## β-silicon nitride, As_N, 6h site of nitrogen, -2 charge state, off-site relaxed As
PBEsol (partly with r²SCAN force constants) + T-matrix results
remark: not checked against measurements; the defect's scattering is probably a little low; a charged defect's resonance can depend on the cell's size; this method makes the pure crystal's conductivity far too high
frequency of the lowest phonon-scattering resonance, sharp or broad, determined from scattering phase shifts: 3.2 THz

## corundum (alumina), Fe_i, q = +2
PBEsol (partly with r²SCAN force constants) + T-matrix results
remark: not checked against measurements; the defect's scattering is probably a little low; a charged defect's resonance can depend on the cell's size
frequency of the lowest phonon-scattering resonance, sharp or broad, determined from scattering phase shifts: 7.1 THz

## rutile SnO2 (space group P42/mnm), As on O's site, charge +3, As relaxed off the site, like an interstitial beside a vacancy
HSE06 (partly with r²SCAN force constants) + T-matrix results
remark: not checked against measurements; the defect's scattering is probably a little low; a charged defect's resonance can depend on the cell's size
frequency of the lowest phonon-scattering resonance, sharp or broad, determined from scattering phase shifts: 1.9 THz

## germanium, C_i, q = +1, spin S = 1/2
PBEsol (partly with r²SCAN force constants) + T-matrix results
remark: not checked against measurements; leaves out scattering by the defect's spin or reorientation; rough, as its electronic state depends on the k-points; the host's gap nearly or wholly closes in this functional; the force constants are rough; sensitive to a small gap between the defect's levels
frequency of the lowest phonon-scattering resonance, sharp or broad, determined from scattering phase shifts: 1.5 THz

## zinc-blende boron nitride, As_B, q = +1, spin S = 1/2
HSE06 (partly with r²SCAN force constants) + T-matrix results
remark: not checked against measurements; the defect's scattering is probably a little low; a charged defect's resonance can depend on the cell's size; leaves out scattering by the defect's spin or reorientation; from a small supercell, whose images affect the defect strongly
frequency of the lowest phonon-scattering resonance, sharp or broad, determined from scattering phase shifts: 7.9 THz

## indium gallium zinc oxide (space group R3m, rhombohedral), Ir_In, modeled as ordered, uncharged defect
HSE06 (partly with r²SCAN force constants) + T-matrix results
remark: not checked against measurements; the real, disordered material conducts heat much less well
frequency of the lowest phonon-scattering resonance, sharp or broad, determined from scattering phase shifts: 3.8 THz

## bixbyite indium oxide (space group Ia-3, cubic), indium monovacancy (V_In), In site with S6 symmetry, charge state -3
PBEsol (partly with r²SCAN force constants) + T-matrix results
remark: not checked against measurements; the defect's scattering is probably a little low; a charged defect's resonance can depend on the cell's size; a lower structure may have been missed; this charge state may not be the stable one
frequency of the lowest phonon-scattering resonance, sharp or broad, determined from scattering phase shifts: 3.7 THz

## zinc-blende silicon carbide, Ga_Si, q = -1
r²SCAN + T-matrix results
remark: not checked against measurements; the defect's scattering is probably a little low; a charged defect's resonance can depend on the cell's size
frequency of the lowest phonon-scattering resonance, sharp or broad, determined from scattering phase shifts: 6.1 THz

## C (space group Fd-3m), interstitial Mo, neutral
r²SCAN + T-matrix results
remark: not checked against measurements
frequency of the lowest phonon-scattering resonance, sharp or broad, determined from scattering phase shifts: 7.2 THz

## zinc-blende GeSi (space group F-43m), Ni on Si's site, ordered model, neutral
PBEsol (partly with r²SCAN force constants) + T-matrix results
remark: not checked against measurements; rough, as its electronic state depends on the k-points; the real, disordered material conducts heat much less well; the force constants are rough; sensitive to a small gap between the defect's levels
frequency of the lowest phonon-scattering resonance, sharp or broad, determined from scattering phase shifts: 1.0 THz

## zinc-blende AlP (space group F-43m), O on P's site, charge +1, O relaxed off the site
PBEsol (partly with r²SCAN force constants) + T-matrix results
remark: not checked against measurements; the defect's scattering is probably a little low; a charged defect's resonance can depend on the cell's size
frequency of the lowest phonon-scattering resonance, sharp or broad, determined from scattering phase shifts: 5.9 THz

## aluminum nitride, W_Al, q = +3
HSE06 (partly with r²SCAN force constants) + T-matrix results
remark: not checked against measurements; the defect's scattering is probably a little low; a charged defect's resonance can depend on the cell's size
frequency of the lowest phonon-scattering resonance, sharp or broad, determined from scattering phase shifts: 3.5 THz

## magnesium oxide, N_O, q = -1
PBEsol (partly with r²SCAN force constants) + T-matrix results
remark: not checked against measurements; the defect's scattering is probably a little low; a charged defect's resonance can depend on the cell's size
frequency of the lowest phonon-scattering resonance, sharp or broad, determined from scattering phase shifts: 9.5 THz

## zinc-blende boron phosphide (space group F-43m, cubic), Hf_B, charge state +1, Hf relaxed off-center
r²SCAN + T-matrix results
remark: not checked against measurements
frequency of the lowest phonon-scattering resonance, sharp or broad, determined from scattering phase shifts: 2.8 THz

## diamond cubic Si (space group Fd-3m), Er on Si's site, charge -1, Er relaxed off the site
PBEsol (partly with r²SCAN force constants) + T-matrix results
remark: not checked against measurements; from a small supercell, whose images affect the defect strongly; rough, as it relaxed to another structure than r2SCAN's; that move may be an artifact of one k-point; rough, as its distortion may be an artifact of one k-point
frequency of the lowest phonon-scattering resonance, sharp or broad, determined from scattering phase shifts: 1.1 THz

## gallium nitride, Hf_Ga, q = +1
PBEsol (partly with r²SCAN force constants) + T-matrix results
remark: not checked against measurements; the defect's scattering is probably a little low; a charged defect's resonance can depend on the cell's size; from a small supercell, whose images affect the defect strongly
frequency of the lowest phonon-scattering resonance, sharp or broad, determined from scattering phase shifts: 3.0 THz

## monoclinic gallium oxide, gallium monovacancy (V_Ga), fourfold-coordinated (tetrahedral) Ga site, net charge -3
HSE06 (partly with r²SCAN force constants) + T-matrix results
remark: not checked against measurements; the defect's scattering is probably a little low; a charged defect's resonance can depend on the cell's size; the change in the bonds probably reaches beyond the atoms calculated; a lower structure may have been missed; this charge state may not be the stable one
frequency of the lowest phonon-scattering resonance, sharp or broad, determined from scattering phase shifts: 3.0 THz

## indium phosphide, C_In, charge state -1, C relaxed off-center
PBEsol (partly with r²SCAN force constants) + T-matrix results
remark: not checked against measurements; the defect's scattering is probably a little low; a charged defect's resonance can depend on the cell's size; rough, as its electronic state depends on the k-points; the force constants are rough
frequency of the lowest phonon-scattering resonance, sharp or broad, determined from scattering phase shifts: 2.8 THz

## wurtzite beryllium oxide (space group P6_3mc, hexagonal), As_O, neutral charge state with 1 unpaired electron
PBEsol (partly with r²SCAN force constants) + T-matrix results
remark: not checked against measurements; leaves out scattering by the defect's spin or reorientation; from a small supercell, whose images affect the defect strongly; rough, as an atom is too loosely held to be harmonic
frequency of the lowest phonon-scattering resonance, sharp or broad, determined from scattering phase shifts: 1.7 THz

## wurtzite ZnO (space group P63mc), Mn on Zn's site, charge +1, 4 unpaired electrons
r²SCAN + T-matrix results
remark: not checked against measurements; the defect's scattering is probably a little low; a charged defect's resonance can depend on the cell's size; leaves out scattering by the defect's spin or reorientation
frequency of the lowest phonon-scattering resonance, sharp or broad, determined from scattering phase shifts: 2.2 THz

## zinc-blende GaP (space group F-43m), interstitial H, charge -1
r²SCAN + T-matrix results
remark: not checked against measurements; the defect's scattering is probably a little low; a charged defect's resonance can depend on the cell's size
frequency of the lowest phonon-scattering resonance, sharp or broad, determined from scattering phase shifts: 1.9 THz

## gallium arsenide, Si_Ga, q = +1
r²SCAN + T-matrix results
remark: not checked against measurements; the defect's scattering is probably a little low; a charged defect's resonance can depend on the cell's size
frequency of the lowest phonon-scattering resonance, sharp or broad, determined from scattering phase shifts: 3.5 THz

## zinc telluride, zinc monovacancy (V_Zn), q = -2
PBEsol (partly with r²SCAN force constants) + T-matrix results
remark: not checked against measurements; the defect's scattering is probably a little low; a charged defect's resonance can depend on the cell's size; a lower structure may have been missed; this charge state may not be the stable one
frequency of the lowest phonon-scattering resonance, sharp or broad, determined from scattering phase shifts: 2.3 THz

## cubic boron arsenide, N_i, q = +1
PBEsol (partly with r²SCAN force constants) + T-matrix results
remark: not checked against measurements; from a small supercell, whose images affect the defect strongly; rough, as an atom is too loosely held to be harmonic; rough, as its distortion may be an artifact of one k-point
frequency of the lowest phonon-scattering resonance, sharp or broad, determined from scattering phase shifts: 3.0 THz

## zinc selenide, Fe_i, defect charge +1, spin magnetic moment 3 μB
PBEsol (partly with r²SCAN force constants) + T-matrix results
remark: not checked against measurements; the defect's scattering is probably a little low; a charged defect's resonance can depend on the cell's size; leaves out scattering by the defect's spin or reorientation
frequency of the lowest phonon-scattering resonance, sharp or broad, determined from scattering phase shifts: 1.4 THz

## monoclinic hafnium oxide (space group P2_1/c, monoclinic), Be_Hf, charge state -2, Be relaxed off-center, resembling an interstitial–vacancy pair
PBEsol (partly with r²SCAN force constants) + T-matrix results
remark: not checked against measurements; the defect's scattering is probably a little low; a charged defect's resonance can depend on the cell's size; the host's anharmonic force constants fit less well than usual
frequency of the lowest phonon-scattering resonance, sharp or broad, determined from scattering phase shifts: 4.4 THz